First-principles data

Q: What does DFT (r2SCAN) give for CdNaAs (space group No. 187)?
A: The electronic density of states near the Fermi level (within about 0.2 eV) is 0.068 states/eV per atom.

Q: What does DFT-PBEsol give for Rh₃Zr₂Mg (space group No. 123)?
A: The electronic density of states near the Fermi level (within about 0.2 eV) is 0.600 states/eV per atom, the polycrystalline shear modulus in the Voigt-Reuss-Hill approximation is 46.22 GPa, the Young's modulus (Voigt–Reuss–Hill average) is 125.4 GPa, the C11 is 185.6 GPa, the C12 is 151.7 GPa and the C13 is 102.4 GPa.

Q: What does BLYP give for ReCoB2 (space group Amm2)?
A: The electronic density of states near the Fermi level (within about 0.2 eV) is 0.562 states/eV per atom and the mean Fermi velocity ⟨v_F⟩ is 2.820 10⁵ m/s.

Q: What does DFT-PBEsol give for CuZnBa (space group No. 187) (lattice fixed to that of BaAuCu)?
A: The electronic density of states near the Fermi level (within about 0.2 eV) is 0.654 states/eV per atom, the mean Fermi velocity ⟨v_F⟩ is 5.441 10⁵ m/s, the orientationally averaged unscreened plasma frequency is 5.013 eV, the ħω_p,ab is 5.353 eV, the direction-averaged ρλ is 12.79 10⁻¹⁶ Ω m² and the ρλ figure of merit for basal-plane transport is 11.78 10⁻¹⁶ Ω m².

Q: What does SCAN+rVV10 give for SnTaMoSe₆ (space group No. 156)?
A: The electronic density of states near the Fermi level (within about 0.2 eV) is 0.365 states/eV per atom.

Task: estimate the hybrid DFT (HSE06) result for CrB₃ (space group No. 166) (remark: doubtful: the average over energy may be far from the value at the Fermi level itself, and can even change the other way).
Answer: electronic density of states near the Fermi level (within about 0.2 eV) 0.046 states/eV per atom

Q: What does DFT-PBEsol give for VHf₃P₄ (space group No. 156)?
A: The electronic density of states near the Fermi level (within about 0.2 eV) is 0.568 states/eV per atom and the spin polarisation in the vicinity of the Fermi level is 15.51 %.

Task: estimate the rev-vdW-DF2 result for RuNbTa₂ (space group No. 225).
Answer: electronic density of states near the Fermi level (within about 0.2 eV) 0.656 states/eV per atom and mean Fermi velocity ⟨v_F⟩ 4.874 10⁵ m/s